First-principles data

Crystal; Symmetry; System; Functional; Remark; Conduction band minimum below the vacuum level [eV]; expt.
InGaAlP3; Cm, monoclinic; (010) facet, 8.0 Å film; revPBE+D3(BJ); -; 4.0; -
Cs6O2ICl; P-6m2, hexagonal; (11-20) facet, 8.1 Å film; PBE; -; 1.2; -
PbSO3; Pnma, orthorhombic; (001) facet, 13.5 Å film; PBEsol; -; 2.6; -
Cd3F2Br4; I4/mmm, tetragonal; (100) facet, 11.9 Å film; LDA; -; 5.1; -
WSTe; R3m, rhombohedral; 2D sheet, 1 layer; PBE+D3(BJ); doubtful; 3.0; -
Al2InGaO6; P-3m1; (10-10) surface, 8.2 Å film; LDA; -; 4.6; -
1T-SnSe2; -; 2D sheet, 1 layer; r2SCAN+D3(BJ); -; 5.2; SnSe2 (P-3m1): electron affinity = 5.18 eV (n-type)
WMo2S4Se2; Cm; sheet, 1 layer; HSE06@PBE; -; 3.5; -
Ge3N4; -; thin film exposing the (0001) face, about 8 Å thick, with Sb for the outermost N; PBEsol; -; 4.5; -
ordered Sn0.25Si0.75; P2/m, monoclinic; (100) facet, 22.8 Å film, hydrogen-capped; LDA; -; 4.2; -
Pb3Cd2Te5; C2/m, monoclinic; (100) facet, 6.4 Å film; PBE; -; 4.5; -
BiSb3Se2Te4; Pm, monoclinic; 2D sheet, 2 layers; PBEsol+D3; -; 4.5; -
GaS; R3m, rhombohedral; 2D sheet, 1 layer; r2SCAN; -; 3.7; -
Li2PdH4; I4/mmm, tetragonal; (101) facet, 7.4 Å film; LDA; -; 3.9; -
Bi2Te2Se; R3m; sheet, 1 layer; r2SCAN; doubtful; 4.1; -
zinc-blende GaP; -; (110) facet, 5.8 Å film; PBE; -; 4.9; electron affinity = 3.45 eV (single crystal, (110) face, cleaved surface, approximate preliminary value, photoemission)